DFT results

- monoclinic V2RuIr in P2_1/m, monoclinic, iridium-193 Mössbauer spectra: r2SCAN QS(Ir) -1.03 mm/s, electric field gradient Vzz at Ir -6.65 ×10²¹ V/m², EFG asymmetry (Ir) 0.05
- orthorhombic Sc2RhIrGa4 in Amm2, orthorhombic, iridium-193 Mössbauer spectra: r2SCAN QS(Ir) 2.00 mm/s, electric field gradient Vzz at Ir 12.4 ×10²¹ V/m², EFG asymmetry (Ir) 0.51